Simulation summary

oxygen interstitial close to the amorphous ZrO$_2$/amorphous Al$_2$O$_3$ interface, 5.3 Å into the amorphous ZrO2 from interface 1, bonded to 1 O + 2 Zr at charge +2, bonded to 3 Zr at charge -2; HISS (remark: one site in one model; not converged with the cell's size; its depth differs with its charge; the same calculation in HSE06 missed its lab check); (0/-2) charge transition level above the VBM of amorphous ZrO$_2$: 2.24 eV